α-AlNaO₂ in No. 166 was studied in r²SCAN+D4, where its average volume per atom equals 9.3 A^3/atom.
Al₂BaAs₂ in No. 166 was studied in MACE-MPA-0 (machine-learned potential), where its heat of formation equals -0.60 eV/atom.
YRhIn2 in Cmcm was studied in HSE06 hybrid DFT (remark: without LO-TO splitting), where its highest phonon wavenumber at q = 0 (without LO–TO splitting) equals 178 cm^-1.
SnInAg in No. 8 was studied in DFT (PBEsol), where its minimum optical phonon frequency ω_min at the Γ point (imaginary modes negative) equals 36.94 cm^-1.
Ga4BP4Sb in R3m (at 9 GPa) was studied in DFT-LDA, where its near-Fermi-level density of states (DOS, window half-width ≈ 0.2 eV) equals 0.113 states/eV per atom.
SnSr₂O₄ in No. 64 was studied in r²SCANh+SOC, where its average volume per atom equals 14.7 A^3/atom.
Within r2SCAN meta-GGA, In₂Ge₂Ga₂Te₃Se₃ in No. 38 is found to have an average volume per atom of 25.7 A^3/atom.
Within HSE06 hybrid DFT, La₂BCl in No. 166 is found to have a heat of formation of -0.95 eV/atom.
Within DFT (PBEsol), Sn₆SiC in No. 156 is found to have an average volume per atom of 27.8 A^3/atom.
BeSiP₂ in No. 33 was studied in r2SCAN meta-GGA, where its average volume per atom equals 16.7 A^3/atom.
InGa5Al2P8 in R3m was studied in DFT (PBEsol), where its elastic modulus C13 equals 41.82 GPa, its elastic modulus C33 equals 166.6 GPa, its elastic modulus C44 equals 41.60 GPa, its polycrystalline Poisson's ratio ν (Hill average) equals 0.259, its hardness (Vickers, empirical estimate) equals 7.150 GPa and its polycrystalline longitudinal elastic wave velocity vl equals 6.176 km s⁻¹.
Cu₂VTiGe₄ in No. 99 was studied in PET-OMAD-S (machine-learned potential), where its bulk modulus equals 129 GPa.
Ir₂ZrCa in No. 123 (biaxially strained by -4.5% in the (001) plane, cell otherwise fixed) was studied in r2SCAN meta-GGA, where its minimum optical phonon frequency ω_min at the Γ point (imaginary modes negative) equals 96.98 cm^-1.
Within PET-OMat-S (machine-learned potential), InCuPt₂ in No. 139 (remark: without LO-TO splitting) is found to have a highest phonon wavenumber at q = 0 (without LO–TO splitting) of 187 cm^-1.
Ga₃AlSc₄ in No. 8 (at a pressure of 5 GPa) was studied in HSE06 hybrid DFT, where its average volume per atom equals 18.7 A^3/atom.
Within PET-MAD-S 1.6 (machine-learned potential), Ag₂Au₂Ca₂Si₃Ge in No. 5 is found to have a vt (polycrystal) of 2.290 km s⁻¹ and a θD from the mean sound velocity of 284.3 K.